HSE06 gives Na3Cu(NO3)(P2O7)·3H2O in P21/m a calculated band gap of 4.5 eV.

r²SCAN gives NdNi2In in Pmma a width of hyperbolic range of 0.00 eV and a mean interband ε2 from 800 to 2500 nm of 43.

HSE06 gives As1 Br6 Cu2 K1 in R3̄ a calculated least direct gap of 3.00 eV and a calculated band gap with spin-orbit coupling of 2.87 eV.

r²SCAN predicts that Ru6 Sc5 Si1 in Immm (remark: metallic, and in good metals electrons carry most of the heat) has a bulk over shear modulus of 2.44, a longitudinal sound speed of 5.80 km/s, a transverse sound speed of 2.98 km/s, a mean sound speed of 3.34 km/s, a Debye temperature of 399 K and a minimum lattice thermal conductivity of 1.1 W/(m K).

r²SCAN predicts that Hf2FeGe2 in C2/m has a volume of 17 Å³/atom.

r²SCAN+rVV10 shifted to the HSE06 gap predicts that Ag1 Nd1 S1 Se2 Sr1 in Cmcm has a refractive index at long wavelengths of 2.57, an electronic permittivity of 6.60, a refractive index at 589 nm of 2.78, a birefringence at long wavelengths of 0.064, a birefringence at 589 nm of 0.100 and an onset of direct absorption at 1 per μm of 2.58 eV.

r²SCAN+rVV10 predicts that C₁₀H₉F₃N₂O in P2₁ has a volume of 9 Å³/atom.

r²SCAN predicts that Co1 Sn1 Zr1 in Pnma has a calculated band gap of 0.0 eV.